LAK with a full core hole on r2SCAN geometries gives an O atom (of a hydroxyl; neighbours Ga at 2.03 Å (which has 5 O), In at 2.08 Å (4 O); H at 0.981 Å; 0.98 Å from the defect) at interstitial H (charge +1; as a hydroxyl; nearest metals Ga at 2.4 Å, In at 2.7 Å, Ga at 2.8 Å, Zn at 2.9 Å and In at 3.5 Å) in low-density a-InGaZnO₄ (ρ = 5.53 g/cm³) (broadening of 1 eV, energy axis shifted so the ZnO peak matches experiment) (remark: not checked against measurements; a learned potential made the glass) an O K-edge absorption cross section at the 1st of 3 peaks of 0.32 Mb, a σ_abs at O K-edge peak 2 of 3 of 1.45 Mb and an O K-edge XANES peak cross-section (peak 3 of 3) of 0.47 Mb.

HSE06 on r2SCAN+rVV10 geometries predicts that brookite TiO2 with 2 Mg for Ti and 2 O vacancies in 8 formula units (stress-free P1̄ cell, most stable atomic arrangement found) (remark: not checked against measurements; the brookite cell is partly reconstructed; the brookite cell's phonons weren't tested) has a calculated band-gap energy of 4.55 eV.

r2SCAN predicts that Zn diffusion along the Σ3 (112)[1-10] symmetric tilt grain boundary in fcc Rh (remark: this method missed its lab check; may depend on the cell's width) has an activation energy difference relative to bulk diffusion, along the easiest direction of -1.05 eV and an activation energy in the easiest direction minus the bulk value, plus the segregation energy of -1.16 eV.

HISS gives the Os(Ti) defect in rutile titanium dioxide (net spin moment: 0 μB for charge +4, 1 μB for charge +3) (remark: an unsure charge correction; depends on the cell's size; such barriers missed their lab check, and real ones can be far lower) a ΔEb for electron capture, q = +4 (classical, from potential energy curves along the configuration coordinate) of 2.05 eV and a Marcus electron-capture barrier, q = +4 of 1.64 eV.

r2SCAN+rVV10//rev-vdW-DF2 predicts that the reaction Ru(CH2CHCH2)2(cod)* → Ru(cyclo[CCH2CH2CHCHCH2CH2CH])(CH2CHCH2)2* + H* on Ru(0001) precovered with 1.9 CH2CHCH2 per nm² (1.59 nm² cell, cod: 1,5-cyclooctadiene) (remark: the same calculation in rev-vdW-DF2 missed its lab check on clean surfaces' barriers; the barrier may be too high, as the path starts above the reactants' lowest state; any barrier to entering the layer is left out) has a transition-state energy relative to the gas-phase reactant of -0.36 eV.

r2SCAN+rVV10 predicts that Si2Cl6 adsorbed on bare θ-TaN(0001), ending in Ta (coverage 1.12 per nm², intact) (remark: the surface is metastable, as it has a lower form; at best metastable, as a reacted form is lower in r2SCAN+rVV10) has a deformation energy of the surface of 0.09 eV, a deformation energy of the adsorbate of 0.04 eV, an interaction energy between the deformed adsorbate and the deformed surface of -1.00 eV and a non-local dispersion part of the adsorption energy of -0.61 eV.

RPBE-D3//r2SCAN+rVV10 predicts that atomic N adsorbed on diamond(111), with one H on each top C atom (surface coverage 1.14 /nm²) (remark: not checked against measurements; at best metastable, as a reacted form is lower in r2SCAN+rVV10) has an adsorption energy, negative when adsorption is favourable of -0.12 eV and an Ead referenced to 0.5 N₂ of 4.94 eV.

r2SCAN + harmonic transition-state theory predicts that a regular O atom near the interface of HfO2 on Si(001) (0.1 Å into the amorphous HfO2 from interface 2, the lower (001) face of Si against HfO2, total charge +1, reaction: H in a bond of the channel → H on the interface's O) (remark: one path at one site in one model; an end point may not be fully relaxed; more than one step, with one saddle converged; only H's modes are counted; no tunnelling; not checked against measurements) has a kf,H/kf,D at 125 °C of 2.4 and a kf,H/kf,D at 400 °C of 1.8.

HSE06 predicts that C on Si's site with added F near the interface of nitrided SiO2 on the polar faces of 4H-SiC (Si-face 4H-SiC(0001)/nitrided SiO₂ interface 1, 0.7 Å on the 4H-SiC side) (remark: one site in one model) has a total spin magnetisation in charge state +3 of 0.00 μ_B.

HSE06 predicts that a nearest-neighbor Sc(Zr)–Sc(Zr) pair in monoclinic zirconia (charge -1, spin 1/2, about C1 symmetry, nucleus: O with 2 Zr at 2.04 to 2.13 Å and 1 Sc at 2.06 Å, 2.84 Å from the atom with the most spin) (remark: this charge is never the stable one) has an integrated p spin density inside the atomic PAW sphere of 0.029 electrons.

optB88-vdW//rev-vdW-DF2 predicts that the reaction CF3C(O)CHC(CF)O* → CF2C(O)CHC(CF)O* + F* on Al/Cu-terminated η2-CuAl(001) (axes b < c < a) (remark: not checked against measurements) has a ΔE_rxn (species adsorbed separately) of -1.69 eV.

r2SCAN on HSE06 geometries gives a nearest-neighbor O(C)–Ti(Si) pair in 4H-silicon carbide in P6₃mc (4H polytype, charge -1, spin 1/2, on the hexagonal site of C and the quasi-cubic site of Si, about Cs symmetry, nucleus: O with 2 Si at 1.68 Å and 1 Ti at 2.04 Å, part of the defect, 2.04 Å from the atom with the most spin) (remark: in a test radical the isotropic part was over 25% off the all-electron value) a ¹⁷O Fermi contact term of 10.9 MHz and an anisotropic part b of the ¹⁷O hyperfine interaction (A∥ = a_iso + 2b) of 0.95 MHz.